Computed values

Calculations on Sn(NMe2)4 adsorbed on hydroxylated anatase TiO2(001), with 4.7 terminal OH per nm² (coverage 0.78 per nm², intact) with r²SCAN+rVV10 (remark: the real surface's reconstruction is left out) yield a net Bader charge on the adsorbate of 0.26 e and a vacuum level shift on adsorption of -0.84 eV. With rev-vdW-DF2, we obtain for atomic H adsorbed on Mo(321) precovered with 9.0 Cl per nm² (1.11 nm² cell) a net Bader charge on the adsorbate of -0.39 e, a work function change on adsorption of 0.01 eV and a highest harmonic wavenumber of the adsorbate of 1323 cm-1. With r²SCAN+rVV10, we obtain for hydroxylated α-Al2O3(0001) (15.3 bridging OH per nm²) with adsorbed NF3 (coverage 0.73 per nm², intact) a net Bader charge on the adsorbate of -0.01 e and a vacuum level shift on adsorption of 0.06 eV. With rev-vdW-DF2, we obtain for HF on the (111) surface of rhodium precovered with 11.9 oxygen atoms per nm² (1.01 nm² cell) a net Bader charge on the adsorbate of -0.02 e, a work function change on adsorption of 0.24 eV and a highest harmonic wavenumber of the adsorbate of 3671 cm-1. With r²SCAN+rVV10, we obtain for BCl3 adsorbed on TiN(111) with a full monolayer of O at the next N lattice sites and 1/3 ML H bonded to the O (coverage 1.08 per nm², intact) (remark: an idealized termination) a net Bader charge on the adsorbate of 0.10 e and a work function change on adsorption of 1.70 eV. Calculations on CoCp2 adsorbed on β-Si3N4(0001) with 6.0 OH and 6.0 NH per nm² (coverage 0.67 per nm², intact) with r²SCAN+rVV10 (remark: the surface is metastable, as it has a lower form) yield a net Bader charge on the adsorbate of 0.06 e, a vacuum level shift on adsorption of -0.61 eV and a magnitude of the adsorbate's Hirshfeld spin moment of 0.98 μB. Calculations on Al(CH3)3 adsorbed on the bare RuAl(110) surface (coverage 1.00 per nm², intact) with r²SCAN+rVV10 (remark: some Bader basins are ill defined) yield a net Bader charge on the adsorbate of 0.33 e. Calculations on HfCl4 on the α-cristobalite SiO2(101) facet with 4.9 NH2 moieties per nm² (coverage 0.61 per nm², intact) with r²SCAN+rVV10 (remark: the surface is metastable, as it has a lower form) yield a net Bader charge on the adsorbate of -0.12 e and a vacuum level shift on adsorption of 1.17 eV. Calculations on the CH3C(C)CC(CH3)CHO/Ru(10-11) adsorption system with rev-vdW-DF2 yield a net Bader charge on the adsorbate of -1.41 e, a work function change on adsorption (one adsorbate per 0.93 nm²) of -0.86 eV and a highest harmonic wavenumber of the adsorbate of 3025 cm-1. Calculations on the CH2C(O)CC(CH)O/Ir(211) adsorption system with rev-vdW-DF2 yield a net Bader charge on the adsorbate of -0.83 e, a work function change on adsorption (one adsorbate per 1.09 nm²) of 0.23 eV and a highest harmonic wavenumber of the adsorbate of 3072 cm-1. With rev-vdW-DF2, we obtain for CHC adsorbed on the Si-precovered (16.2 nm⁻²), Co/Si-terminated (100) surface of CoSi (1.17 nm² cell) (remark: the surface itself rearranges; the layer rearranges into a lower form than its reference; the layer is metastable) a net Bader charge on the adsorbate of -2.76 e, a work function change on adsorption of 0.15 eV and a highest harmonic wavenumber of the adsorbate of 2955 cm-1. Calculations on CHC adsorbed on the nitrogen-terminated (10-11) face of epsilon-phase TaN with rev-vdW-DF2 yield a net Bader charge on the adsorbate of -1.50 e, a work function change on adsorption (one adsorbate per 1.12 nm²) of 0.10 eV and a highest harmonic wavenumber of the adsorbate of 2864 cm-1.